Calculated properties

* TiTa3V8 (P3m1), neutral V vacancy (site 2 of 4), 36-atom cell: HSE12 average DOS within approximately ±0.4 eV of the Fermi level 0.737 states/eV per atom
* intermetallic Zr₂V₃Ir (R-3m), Mn substitutional on vanadium, on 1 of 12 sublattice sites: GGA-PBEsol (remark: doubtful: the average over energy may be far from the value at the Fermi level itself, and can even change the other way) average DOS within approximately ±0.4 eV of the Fermi level 0.889 states/eV per atom
* intermetallic AgNiPd₃Sn (R3m): GGA-PBEsol average DOS within approximately ±0.4 eV of the Fermi level 0.836 states/eV per atom
* intermetallic Nb₃Mo (Fm-3m), vanadium substitutional on Mo, on 1 of 8 sublattice sites: r2SCAN+rVV10 average DOS within approximately ±0.4 eV of the Fermi level 1.103 states/eV per atom
* intermetallic BaIn₄Ga₃ (P4/mmm), Rb substitutional on Ba, on 1 of 4 sublattice sites: r2SCAN+SOC average DOS within approximately ±0.4 eV of the Fermi level 0.291 states/eV per atom
* Y₄SnC₂Bi (P-6m2): HSE average DOS within approximately ±0.4 eV of the Fermi level 0.256 states/eV per atom
* intermetallic CsIn₃ (F222), neutral In-site vacancy (6-fold site), calculated in a cell of 24 atoms: GGA-PBEsol (remark: doubtful: a label or description may not fit the structure that was computed) average DOS within approximately ±0.4 eV of the Fermi level 0.377 states/eV per atom
* intermetallic Mg₂Rh (P-62m), In substitutional on Mg (12-fold site), on 1 of 18 sublattice sites: r2SCAN+SOC average DOS within approximately ±0.4 eV of the Fermi level 0.336 states/eV per atom